Task: estimate the PBEsol result for rhombohedral CaNbO2 in R-3m.
Answer: volume 11.5 Å³/atom